First-principles data

W substituting for Ni at the (110) twin boundary in MnP-type NiSi, substituting for Ni 2.9 Å from the boundary plane, one solute atom per 0.68 nm²; DFT (r2SCAN) (remark: not checked against measurements); energy change on moving the solute from a substitutional site in bulk NiSi to the segregation site: -0.25 eV
Ni substituting for Si at the coincidence interface of Pnma NiSi(010) with Ta-terminated WC-type TaN(0001), interface area per antisite atom 1.42 nm², commensurate at 5:19 surface cells, 7.4° twist, TaN strains 3.5% / -3%; DFT (r2SCAN) (remark: not checked against measurements; an idealized interface, with no sites tried inside the TaN); lowest segregation energy, referenced to a substitutional site in bulk NiSi (negative values favour segregation): -1.80 eV
Cl substituting for Si at the coincidence interface of Pnma NiSi(010) with two sheets of graphene, substituting for Si 0.9 Å from the interface plane, one solute atom per 1.13 nm², matched at 4:21 surface cells, rotated by 12.6°, graphene strained by 2.4% and 1%; r²SCAN+rVV10 (remark: not checked against measurements; an idealized interface, with no sites tried inside the graphene); energy change on moving the solute from a substitutional site in bulk NiSi to the segregation site: -2.98 eV